First-principles data

vdW-DF-cx run on ScInSb2Se6 (space group Pm, #6) (remark: doubtful: it includes the strain energy of another functional's geometry) finished: energy of mixing ΔE_mix (reference states: ScSbSe3 and InSbSe3, both in space group P21/m) = 5.839 meV/atom